DFT results

[DFT (r2SCAN)] Ga₄Zn₃PtBa₂ [P4̄m2]: main component Vzz of the EFG tensor at Ba = 2.62 ×10²¹ V/m², quadrupole asymmetry parameter for barium = 0.13, magnitude of the Ba quadrupole coupling constant = 14.9 MHz, highest ν_NQR(Ba) = 7.49 MHz
[DFT (r2SCAN)] NbGaPbO₅ [C2/c]: main component Vzz of the EFG tensor at Pb = 22.1 ×10²¹ V/m², quadrupole asymmetry parameter for lead = 0.28, main component Vzz of the EFG tensor at Ga = -1.45 ×10²¹ V/m², quadrupole asymmetry parameter for gallium = 0.93, magnitude of the Ga quadrupole coupling constant = 5.99 MHz, highest ν_NQR(Ga) = 3.40 MHz
[r²SCAN+U] V₂Tm₂O₇ pyrochlore: main component Vzz of the EFG tensor at V = -6.55 ×10²¹ V/m², quadrupole asymmetry parameter for vanadium = 0.00, magnitude of the V quadrupole coupling constant = 8.23 MHz, highest ν_NQR(V) = 1.76 MHz
[r²SCAN+U] PuRb₂Cl₅ [Pnma]: main component Vzz of the EFG tensor at Rb = -1.99 ×10²¹ V/m², quadrupole asymmetry parameter for rubidium = 0.99, magnitude of the Rb quadrupole coupling constant = 6.43 MHz, highest ν_NQR(Rb) = 3.71 MHz